Simulation summary

crystal & space group & system & method & result \\
\hline
W3MoSe8 & Pmm2 & - & HSE06@PBE & computed band gap 1.2 eV \\
NbWS$_4$ & Cm & (100) plane strained biaxially by +2%, remaining dimensions unchanged & PBE+D3(BJ) & density of states within about 0.2 eV of the Fermi level 0.431 states/eV per atom; energy relative to the unstrained cell 11.11 meV/atom; mean in-plane stress, positive in tension 5.091 GPa \\
Heusler Ni2VSn & Fm-3m & - & DFT (PBEsol) & formation energy -0.1 eV/atom \\
MoPt2-type VNi$_2$ & - & [100] axis strained by +2%, remaining dimensions unchanged & DFT (PBEsol) & density of states within about 0.2 eV of the Fermi level 0.899 states/eV per atom; mean Fermi velocity 3.299 10⁵ m/s; energy relative to the unstrained cell 4.874 meV/atom; uniaxial stress, positive in tension 6.618 GPa \\